Calculated properties

According to GGA-PBEsol, BaNbS₃ (P6₃/mmc, hexagonal) has a formation energy of -1.6 eV per atom.
According to GGA-PBEsol, YPd₂Si₂ (I4/mmm, tetragonal) has a formation energy of -1.0 eV per atom.
At the HSE06 level, dolomite-type BaTi(BO3)2 (R-3) shows a formation energy of -2.9 eV per atom.
According to r²SCAN, Ti₄SiN₂ (Cmcm, orthorhombic) has a formation energy of -1.4 eV per atom.
According to r2SCAN+rVV10, CuC₆O₄N₆H₄ (P2₁/c, monoclinic) has a formation energy of -0.4 eV per atom.
According to r²SCAN, Fe3Al13 (R3c) has a formation energy of -0.2 eV per atom.
At the r²SCAN level, Ag₈InAl₇S₁₆ (I4̄, tetragonal) shows a formation energy of -0.9 eV per atom.
At the r²SCAN level, La₃Ag₄In₄ (Immm, orthorhombic) shows a formation energy of -0.4 eV per atom.
At the r²SCAN level, Ag2CdSiSeS3 (Cm) shows a formation energy of -0.5 eV per atom.
At the r²SCAN level, NaYMgWO₆ (Pc, monoclinic) shows a formation energy of -2.9 eV per atom.
According to r2SCAN+rVV10, (SF₆)₇(TeF₆) (Im3̄m, cubic) has a formation energy of -2.0 eV per atom.
At the r²SCAN level, MgMnGe (P4/nmm, tetragonal) shows a formation energy of -0.3 eV per atom.
At the r2SCAN+rVV10 level, Tl2BiSbTe4 (P2/m) shows a formation energy of -0.3 eV per atom.
According to r2SCAN+U, Cu₁₅Mg₈MnO₃₂ (C2/m, monoclinic) has a formation energy of -1.3 eV per atom.
According to r²SCAN, LiZrSb (P4/nmm) has a formation energy of -0.6 eV per atom.
At the r2SCAN+rVV10 level, CoAsS (P2₁3, cubic) shows a formation energy of -0.5 eV per atom.
At the r2SCAN+rVV10 level, CuSnAsTe (R3m, rhombohedral) shows a formation energy of -0.1 eV per atom.
According to r²SCAN, Sc₄Te₃S₂ (C2/m, monoclinic) has a formation energy of -1.7 eV per atom.
At the r²SCAN level, Ti₅N₄ (I4/m, tetragonal) (spin-paired calculation) shows a formation energy of -1.8 eV per atom.
According to r²SCAN, MgCr₂Se₄ (Fd3̄m, cubic) has a formation energy of -1.0 eV per atom.
At the r2SCAN+U level, RbCuF4 (I4/mcm) shows a formation energy of -2.1 eV per atom.
According to r²SCAN, AsS2 (C2) has a formation energy of -0.1 eV per atom.
At the r²SCAN level, SrZn₁₁ (I4₁/amd, tetragonal) shows a formation energy of -0.2 eV per atom.
According to GGA-PBEsol, TcZn₈Si₇Sb₁₆ (I4̄, tetragonal) has a formation energy of 0.1 eV per atom.